Simulation summary

When Ca<sub>2</sub>PbSe<sub>3</sub>SrTe [Pm, monoclinic] is calculated with r²SCAN-L (remark: doubtful), the hole mass (harmonic mean over directions) is 0.657 m_e.
When Ca<sub>2</sub>S<sub>3</sub>Sn [Immm, orthorhombic] is calculated with DFT-HSE06 (remark: doubtful: the cell's symmetry or starting geometry may have kept it from a lower structure), the hole mass (harmonic mean over directions) is 0.291 m_e.
When NbO<sub>7</sub>Sc<sub>2</sub>V [Cm, monoclinic] is calculated with DFT-PBEsol (remark: doubtful), the hole mass (harmonic mean over directions) is 2.095 m_e.
When ClF<sub>2</sub>K<sub>3</sub> [P-3m1, trigonal] is calculated with DFT-r2SCAN, the hole mass (harmonic mean over directions) is 2.113 m_e.
We ran DFT-PBEsol on Cs2SiCl5I [I4mm] and found that its hole mass (harmonic mean over directions) is 1.033 m_e, its shear modulus (Hill average) is 6.11 GPa, its Young's modulus (Hill average) is 15.37 GPa, its elastic constant C11 is 21.93 GPa and its elastic constant C12 is 5.79 GPa.
We ran TASK on ordered KLiMg<sub>0.5</sub>Zn<sub>0.5</sub>Te<sub>2</sub> [Cm, monoclinic] and found that its hole mass (harmonic mean over directions) is 0.755 m_e.
We ran DFT-r2SCAN on Ca<sub>2</sub>Se<sub>4</sub>Si [Ama2, orthorhombic] and found that its hole mass (harmonic mean over directions) is 1.037 m_e and its highest zone-centre vibration of the computed cell is 436.7 cm⁻¹.
We ran rVV10 on AsClTe [P3m1, trigonal] and found that its hole mass (harmonic mean over directions) is 0.642 m_e, its shear modulus (Hill average) is 19.42 GPa, its Young's modulus (Hill average) is 49.15 GPa, its elastic constant C11 is 77.00 GPa and its elastic constant C12 is 20.66 GPa.
We ran DFT-PBEsol on AuLi<sub>2</sub>NaO [P4/mmm, tetragonal] and found that its hole mass (harmonic mean over directions) is 0.339 m_e, its shear modulus (Hill average) is 26.31 GPa, its Young's modulus (Hill average) is 66.39 GPa, its elastic constant C11 is 77.83 GPa and its elastic constant C12 is 53.26 GPa.
We ran DFT-r2SCAN on AgCsMgTe<sub>2</sub> [I-4m2, tetragonal] and found that its hole mass (harmonic mean over directions) is 0.530 m_e.
We ran DFT-PBEsol on Cl<sub>4</sub>NaOTa [C2, monoclinic] (remark: doubtful) and found that its hole mass (harmonic mean over directions) is 1.994 m_e.
We ran DFT-r2SCAN on K2LiScI3Br3 [Cm] (remark: doubtful) and found that its hole mass (harmonic mean over directions) is 1.324 m_e.
When ordered AgZnInTe<sub>1.5</sub>Se<sub>1.5</sub> [P1, triclinic] is calculated with HISS (remark: doubtful), the hole mass (harmonic mean over directions) is 0.286 m_e.
When AuNa<sub>3</sub>Te<sub>2</sub> [R-3c, rhombohedral] is calculated with WC, the hole mass (harmonic mean over directions) is 0.775 m_e, the shear modulus (Hill average) is 8.37 GPa, the Young's modulus (Hill average) is 22.22 GPa, the elastic constant C11 is 29.05 GPa and the elastic constant C12 is 17.62 GPa.
We ran DFT-r2SCAN on AlPOSe3 [P1] and found that its hole mass (harmonic mean over directions) is 1.189 m_e.
We ran TASK on AgNaO [Cmme, orthorhombic] and found that its hole mass (harmonic mean over directions) is 0.772 m_e.